Simulation summary

Q: What does PBE give for the (10-11) facet of t-tellurium (14.8 Å thin film)?
A: The mean distance to the nearest neighbour is 2.804 Å, the distance between the film's outermost nuclei is 15.94 Å and the shortest distance between two atoms is 2.654 Å.

Q: What does PBEsol give for the (100) facet of Ca-Li compound CaLi2 [I4/mmm, No. 139] (5.7 Å thin film)?
A: The mean distance to the nearest neighbour is 3.215 Å, the distance between the film's outermost nuclei is 4.088 Å and the shortest distance between two atoms is 3.104 Å.

Task: estimate the r2SCAN result for the (010) surface of PdNiGaAs [Pmn21] (5.6 Å film).
Answer: mean distance to the nearest neighbour 2.407 Å, distance between the film's outermost nuclei 4.614 Å and shortest distance between two atoms 2.328 Å

Task: estimate the PBE+D3(BJ) result for a 2D sheet of 2H-lead iodide (2-layer).
Answer: mean distance to the nearest neighbour 3.242 Å, height between the outermost atoms 10.80 Å and mean spacing of the layers 7.003 Å

Task: estimate the PBE result for the (100) surface of YSc5N6 [C2/m] (4.9 Å film).
Answer: mean distance to the nearest neighbour 2.079 Å, distance between the film's outermost nuclei 3.237 Å and shortest distance between two atoms 2.007 Å

Task: estimate the PBE result for the (100) facet of niobium arsenide (NbAs) [I4_1md, No. 109] (3.5 Å thin film).
Answer: mean distance to the nearest neighbour 2.532 Å, distance between the film's outermost nuclei 4.993 Å and shortest distance between two atoms 2.489 Å

Q: What does PBE+D3(BJ) give for a 2D sheet of Ga8Se5S3 [Cm, No. 8] (2-layer)?
A: The mean distance to the nearest neighbour is 2.411 Å, the height between the outermost atoms is 12.81 Å and the mean spacing of the layers is 7.893 Å.

Q: What does r2SCAN give for the (010) facet of Cd3Se2S [Cmc2_1, No. 36] (7.4 Å thin film)?
A: The mean distance to the nearest neighbour is 2.533 Å, the distance between the film's outermost nuclei is 5.553 Å and the shortest distance between two atoms is 2.431 Å.